Computed values

Si₂CGe [Cmm2, no. 35], +3% uniaxial strain parallel to [001] by MACE-MPA-0 (machine-learned potential) -> volume 15.4 Å³/atom